First-principles data

Calculations on Cs2Pt (cesium platinide) (Pn-3m, no. 224) with r²SCAN+rVV10 yield a ΔHf of 0.26 eV atom⁻¹.

With G0W0 from r²SCAN (with r²SCAN's spin-orbit coupling added), we obtain for rutile germanium dioxide a calculated direct bandgap Eg,dir (G0W0 with SOC) of 4.50 eV and a calculated energy of the minimum direct gap above Eg in G₀W₀ with SO coupling of 0.00 eV.

With PBEsol, we obtain for a LiNi2Be(110) slab (Fm-3m, no. 225) (no spin) an E_surf of 1.82 J/m².

With r2SCAN, we obtain for BeAl2SiP4 (I-4, no. 82) a density of 2.41 g/cm3, an E_hull (compound itself excluded from the hull) of 18 meV/atom and an atomization energy per atom of 4.24 eV atom⁻¹.

With r2SCAN, we obtain for Ac2Be2O5 (C2/c, no. 15) an ε_inf of 4.02, a min. optical phonon freq. (Γ point) of 61 cm^-1, a maximum phonon frequency ω_max at Γ (with NAC) of 893 cm^-1 and an average polar-mode frequency ⟨ω⟩ of 82 cm^-1.

Calculations on the (10-1) surface plane of (C2H6)(CH4)(HCl)2(PBrF2) (P1, no. 1) (another cut) with r²SCAN+rVV10 yield an E_surf of 0.11 J/m².

Calculations on KH (potassium hydride) (P63/mmc, no. 194) with HSE06 yield a maximum phonon frequency ω_max at Γ (HSE06, no NAC) of 810 cm^-1, a HSE06 IIR of the most intense line of 1889 km/mol per formula unit, a HSE06 total integrated infrared absorption intensity per unit volume of 62.73 km/mol per Å³, a HSE06 intensity of the strongest IR band as a share of the total IR intensity of 66 % and a HSE06 frequency of the most intense IR mode of 455 cm^-1.

Calculations on Ti4NbO5 (C2/m, no. 12) with r2SCAN yield a magnetic moment of 0.00 μB/atom.

Calculations on IrBO3 (R-3c, no. 167) with HSE06 yield a calculated direct band gap of 3.61 eV, a calculated band gap with SOC of 3.45 eV, a density of 9.14 g/cm3 and an E_hull (compound itself excluded from the hull) of 33 meV/atom.

Calculations on K3Ta3O6(BO3)2 (P-62m, no. 189) with a fit to the RPA's screening (on r²SCAN's bands) yield a range-separation parameter of 1.35 Å⁻¹.

Calculations on Be3Te5 (P42/nnm) with r²SCAN+rVV10 yield a volume per atom of 26.7 Å³/atom.

Calculations on VO2F (vanadium dioxyfluoride) (Cmc21, no. 36) with r²SCAN+U yield an ε_inf of 4.19, a lowest optical phonon frequency of 35 cm^-1, a maximum phonon frequency ω_max at Γ (with NAC) of 1115 cm^-1, a maximum refractive index n over all polarization directions of 2.52 and a maximum principal value of the vanadium Born effective charge tensor of 8.77 e.

With r2SCAN, we obtain for a ScVCoB6(041) slab (Pbam, no. 55) (no spin) an E_surf of 2.38 J/m².

Calculations on ZnIn2GeN4 (I-42m, no. 121) (temperature: 300, grain: 20) with Boltzmann equation in PET-MAD, on a structure that the potential relaxed and DFT didn't yield a relative coherence contribution to the lattice thermal conductivity at 300 K (BTE, machine-learned potential) of 0.00 %, a MLIP-BTE ratio of four-phonon to total scattering for heat-conducting modes at T = 300 K of 4.0 %, a mean free path above which phonons carry half of the heat at 300 K (Boltzmann transport, machine-learned potential) of 225.7 nm, a lattice thermal conductivity κa at 300 K (Boltzmann transport, ML potential) of 42.48 W/mK, a BTE-calculated LTC along the b axis at 300 K using a machine-learning force field (MLFF) of 42.48 W/mK and a c-axis lattice thermal conductivity at 300 K from the Boltzmann transport equation with a machine-learned potential of 43.76 W/mK.

Calculations on DyCuAl3 (I4mm, no. 107) with r2SCAN yield an intrinsic resistivity at 300 K of 12.2 uOhm cm.

With r²SCAN+rVV10, we obtain for Cd2In4Sn2AsP7 (Cm, no. 8) a modulus of rigidity (G) of 32 GPa and a Young modulus of 82 GPa.